Calculated properties

S substituting for Sc at the Σ5 (210)[001] symmetric tilt grain boundary in L1_2-Al3Sc (solute at the Sc site with the most free volume, 1 atom per 1.12 nm²) was studied in r2SCAN meta-GGA (remark: not checked against measurements; the solute relaxes over 1 Å off that site), where its solute binding energy relative to a substitutional site in bulk Al3Sc, negative if bound equals -1.17 eV.